Simulation summary

compound & symmetry & system & method & remark & result & measured \\
\hline
intermetallic WAuNi$_{2}$ & I$\bar{4}$m2, #119 & - & PBEsol & - & density of electronic states g(E) within roughly 0.2 eV on either side of the Fermi level 0.793 states/eV per atom; Fermi velocity averaged over the Fermi surface 2.616 10⁵ m/s; arithmetic mean of the Voigt and Reuss shear moduli 75.13 GPa; Hill Young's modulus E$_{H}$ 205.4 GPa; C11 304.5 GPa; C12 257.6 GPa & - \\
intermetallic Mn$_{3}$Al$_{2}$Sn & P$\bar{3}$m1, #164 & - & PBEsol & - & density of electronic states g(E) within roughly 0.2 eV on either side of the Fermi level 1.063 states/eV per atom; spin polarization P close to the Fermi level -82.58 %; arithmetic mean of the Voigt and Reuss shear moduli 37.07 GPa; Hill Young's modulus E$_{H}$ 103.5 GPa; C11 265.7 GPa; C12 132.3 GPa & - \\
tungsten titanium carbide W$_{3}$TiC$_{4}$ & P$\bar{6}$m2, #187 & - & PBEsol & doubtful: two programs disagree under PBEsol & density of electronic states g(E) within roughly 0.2 eV on either side of the Fermi level 0.358 states/eV per atom; largest local spin magnetic moment μ$_{spin}$ 0.321 μ_B & - \\
Ti4GaSnN2 & P-6m2 & - & HSE06 & - & density of electronic states g(E) within roughly 0.2 eV on either side of the Fermi level 0.383 states/eV per atom & - \\
ordered In$_{0.5}$Ga$_{0.5}$P$_{0.5}$Sb$_{0.5}$ & P3m1, #156 & on the lattice of InGaAsSb & r2SCAN & - & density of electronic states g(E) within roughly 0.2 eV on either side of the Fermi level 0.110 states/eV per atom & - \\
MgSc2O & R-3m & - & r2SCAN & - & density of electronic states g(E) within roughly 0.2 eV on either side of the Fermi level 0.599 states/eV per atom; Fermi velocity averaged over the Fermi surface 2.925 10⁵ m/s; direction-averaged Drude plasma frequency 3.070 eV; bare in-plane plasma frequency ω$_{p}$,ab 3.266 eV; bare c-axis plasma frequency ω$_{p}$,c 2.634 eV; product of resistivity and electron mean free path, averaged over directions 17.66 10⁻¹⁶ Ω m² & - \\
platinum germanide Pt$_{2}$Ge & I4/mmm, #139 & on the lattice of Pt2Si & TASK & - & density of electronic states g(E) within roughly 0.2 eV on either side of the Fermi level 0.222 states/eV per atom; Fermi velocity averaged over the Fermi surface 11.90 10⁵ m/s & - \\
intermetallic Mg$_{2}$HfZn$_{3}$ & P4/mmm, #123 & - & mBEEF & - & density of electronic states g(E) within roughly 0.2 eV on either side of the Fermi level 0.367 states/eV per atom & - \\
ordered Ba$_{0.5}$Ca$_{0.5}$RhGe & P4mm, #99 & - & WC & - & density of electronic states g(E) within roughly 0.2 eV on either side of the Fermi level 0.565 states/eV per atom & - \\
LaCu2Ga3 & P6/mmm & - & PBEsol & - & density of electronic states g(E) within roughly 0.2 eV on either side of the Fermi level 0.308 states/eV per atom; arithmetic mean of the Voigt and Reuss shear moduli 50.52 GPa; Hill Young's modulus E$_{H}$ 129.6 GPa; C11 148.9 GPa; C12 73.98 GPa; C13 67.13 GPa & - \\
MoSi$_{2}$ (molybdenum disilicide) & P4/mmm, #123 & - & r2SCAN+SOC & - & density of electronic states g(E) within roughly 0.2 eV on either side of the Fermi level 0.561 states/eV per atom & - \\
titanium zirconium nitride TiZr$_{2}$N & Immm, #71 & on the lattice of HfZr2N & PBEsol & - & density of electronic states g(E) within roughly 0.2 eV on either side of the Fermi level 0.690 states/eV per atom; Fermi velocity averaged over the Fermi surface 3.025 10⁵ m/s & - \\
YScCu6 & P4/mmm & on the lattice of YScZn6 & PBEsol & - & density of electronic states g(E) within roughly 0.2 eV on either side of the Fermi level 0.630 states/eV per atom & - \\
Heusler GaMnCo$_{2}$ & - & -0.8% uniaxial strain along [110] & LDA & - & density of electronic states g(E) within roughly 0.2 eV on either side of the Fermi level 0.583 states/eV per atom; Fermi velocity averaged over the Fermi surface 1.840 10⁵ m/s; spin polarization P close to the Fermi level 77.23 %; largest local spin magnetic moment μ$_{spin}$ 2.573 μ_B & unstrained GaMnCo2 (L21, Fm-3m): ordered moment 3 μB (for Mn) \\
intermetallic Sc$_{3}$Ir$_{2}$In & P4/mmm, #123 & - & PBEsol & - & density of electronic states g(E) within roughly 0.2 eV on either side of the Fermi level 0.402 states/eV per atom; arithmetic mean of the Voigt and Reuss shear moduli 51.68 GPa; Hill Young's modulus E$_{H}$ 133.8 GPa; C11 231.9 GPa; C12 62.80 GPa; C13 94.10 GPa & - \\
intermetallic W$_{2}$Co$_{3}$Al & Cmmm, #65 & -3.6% biaxial strain in the (001) plane & TM & - & density of electronic states g(E) within roughly 0.2 eV on either side of the Fermi level 0.940 states/eV per atom & - \\
Nb$_{4}$SiC$_{2}$P & P$\bar{6}$m2, #187 & - & HISS+SOC & - & density of electronic states g(E) within roughly 0.2 eV on either side of the Fermi level 0.242 states/eV per atom & - \\
full-Heusler SnNi$_{2}$Hf & Fm$\bar{3}$m, #225 & - & LAK & - & density of electronic states g(E) within roughly 0.2 eV on either side of the Fermi level 0.497 states/eV per atom; Fermi velocity averaged over the Fermi surface 4.068 10⁵ m/s & - \\
ordered In$_{0.5}$Al$_{1.5}$NAs & P3m1, #156 & - & HSE12 & - & density of electronic states g(E) within roughly 0.2 eV on either side of the Fermi level 0.037 states/eV per atom & - \\
CGe$_{7}$ & Pmm2, #25 & - & EV93 & - & density of electronic states g(E) within roughly 0.2 eV on either side of the Fermi level 0.046 states/eV per atom & - \\
Ba2N2H & C2/c & - & r2SCAN & - & density of electronic states g(E) within roughly 0.2 eV on either side of the Fermi level 0.393 states/eV per atom & - \\
Mn2Ge & P63/mmc & -1% biaxial strain in the (0001) plane & HSE06 & - & density of electronic states g(E) within roughly 0.2 eV on either side of the Fermi level 0.609 states/eV per atom; spin polarization P close to the Fermi level -55.13 %; largest local spin magnetic moment μ$_{spin}$ 4.238 μ_B & - \\
intermetallic TiIrRhIn & I$\bar{4}$m2, #119 & - & r2SCAN+SOC & - & density of electronic states g(E) within roughly 0.2 eV on either side of the Fermi level 0.292 states/eV per atom; Fermi velocity averaged over the Fermi surface 6.379 10⁵ m/s & - \\
HfTiPd4Al2 & P-6m2 & - & r2SCAN & - & density of electronic states g(E) within roughly 0.2 eV on either side of the Fermi level 0.625 states/eV per atom & - \\